According to MACE-MPA-0 (machine-learned potential), tetragonal ordered Cd0.2Zn0.8O (space group I4/mmm, tetragonal) (+2% isotropic strain within the (001) plane) has a strain energy Es of 4.183 meV/atom and an average of the two in-plane principal stresses (tension taken as positive) of 2.898 GPa. At the r²SCAN+D3(BJ)-ATM level, 1T-PtS2 (space group P-3m1) (+1.12% shear strain between [1-100] and [0001]) shows a strain energy Es of 0.147 meV/atom and a shear stress τ of 0.219 GPa. At the DFT-PBEsol level, triclinic Zn3SnHg2S6 (space group P1, triclinic) (-2.4% axial strain in the [100] direction) shows a strain energy Es of 1.932 meV/atom and a uniaxial tensile stress (negative in compression) of -1.086 GPa. At the OFR2 level, tetragonal SrPbMo2O8 (space group I-4, tetragonal) (uniaxial ε_[001] = +1.6%, ε⊥ = 0) shows a strain energy Es of 0.948 meV/atom and a uniaxial tensile stress (negative in compression) of 1.552 GPa.